With DFT (PBEsol), we obtain for V2AgCu (space group P4mm, tetragonal) (remark: without LO-TO splitting) a top zone-centre optical mode of 267 1/cm.